DFT results

Ru (P63/mmc), adsorbed atomic I on the (0001) surface, unreconstructed, with the B step (close-packed, with a triangular microfacet), on the vicinal (01-19) surface with terraces 10.5 Å wide on average, between A and B steps in turn, one I per 8.1 Å of step, with I in the terrace's middle, in an fcc hollow, bonded to 3 Ru of the terrace by DFT (PBEsol) -> Δz above the unrelaxed top layer of the terrace 2.13 Å, minimum I-Ru distance 2.68 Å